DFT results

Formula & System & Theory & Result \\
\hline
gaseous Hthd & name: 2,2,6,6-tetramethyl-3,5-heptanedione (enol) & ωB97X-D3(BJ) & shortest carbon–hydrogen bond length 1.086 Å; longest bonded C–H distance 1.102 Å; smallest carbon-carbon bond distance 1.372 Å; maximum C-C bond length 1.541 Å; shortest carbon–oxygen bond length 1.244 Å; longest bonded C–O distance 1.326 Å \\
gaseous HNEtMe⁺ & doublet, cation of: ethylmethylamine & ωB97X-D3(BJ) & shortest carbon–hydrogen bond length 1.097 Å; longest bonded C–H distance 1.110 Å; C–C bond distance 1.517 Å; shortest carbon–nitrogen bond length 1.434 Å; longest bonded C–N distance 1.440 Å; N-H bond distance 1.022 Å \\